DFT results

| crystal | space group | case | method | formation energy [eV] |
|---|---|---|---|---|
| Sc4CdZnO8 | F-43m | neutral O interstitial, 28-atom cell, from the pure elements | vdW-DF2 | 1.16 |